Simulation summary

compound & symmetry & case & theory & remark & result & experiment \\
\hline
BPO4 & I-4 & at 15 GPa & PBEsol & - & density 3.353 g/cm³; average nearest-neighbor distance 1.466 Å; shortest interatomic distance involving B 1.451 Å & BPO4 (tetragonal, I-4): density 2.807 g/cm³ (X-ray density, hydrothermally grown) \\
Co2Si & P63/mmc & at 10 GPa & r2SCAN & - & D(E) averaged from about 0.2 eV below to about 0.2 eV above EF 0.735 states/eV per atom & - \\
hexagonal Sc2CoSiP4 & No. 187 & - & PBEsol & - & D(E) averaged from about 0.2 eV below to about 0.2 eV above EF 0.832 states/eV per atom & - \\
PbHgSeTe & R3m & - & LDA & - & D(E) averaged from about 0.2 eV below to about 0.2 eV above EF 0.289 states/eV per atom; mean Fermi speed 5.909 10⁵ m/s & - \\
monoclinic Bi4SeS5 & No. 11 & - & PBE0@PBE & - & calculated electronic band gap 2.3 eV & - \\
orthorhombic Na3RbF4 & No. 74 & Imma atomic arrangement with 50% mixed pairs & LDA & doubtful & hole eff. mass (directional harmonic avg.) 1.739 m₀ & - \\
orthorhombic SiCO4 & No. 65 & at a pressure of 2 GPa & MACE-MPA-0+D3(BJ) (machine-learned potential) & doubtful: it relaxed to a cell whose proportions differ from the given one's by over 8% & cell volume per atom 8 Å^3/atom & - \\
trigonal GeSi7 & No. 156 & - & TPSS & doubtful: it includes the strain energy of another functional's geometry & enthalpy of formation 0.0 eV/atom & - \\
In3GaTe2Se2 & P3m1 & - & PET-OMAD-S+D3(BJ) (machine-learned potential) & - & enthalpy of formation -0.3 eV/atom & - \\
trigonal Nb4S5Se3 & No. 156 & (0001) in-plane biaxial strain of +3%, no out-of-plane cell relaxation & r2SCAN & doubtful & D(E) averaged from about 0.4 eV below to about 0.4 eV above EF 0.698 states/eV per atom & - \\
orthorhombic Mo2RhPt & No. 25 & (100) in-plane biaxial strain of -0.8% & MACE-MPA-0 (machine-learned potential) & - & cell volume per atom 15 Å^3/atom & - \\
Zn4S2SeTe & P3m1 & +1.5% uniaxial strain along [0001] & PBEsol & - & cell volume per atom 22 Å^3/atom & - \\
monoclinic TiPtS4 & No. 12 & fixed ZrPtS4 cell & LDA & doubtful: the gap is so narrow that the bands may be crossed or inverted & calculated electronic band gap 0.1 eV & - \\
tetragonal ScCuFe2S4 & No. 123 & - & SevenNet-0 (machine-learned potential) & - & lowest zone-center optical phonon frequency (negative if imaginary) -125.5 cm-1 & - \\
trigonal Ge2VSbTe5 & No. 156 & (0001) in-plane biaxial strain of -2.25% & rev-vdW-DF2 & - & magnetic moment per atom 0.2 μB per atom & - \\
tetragonal HfCoNiSi2 & No. 119 & - & PBEsol & - & magnetic moment per atom 0.1 μB per atom & - \\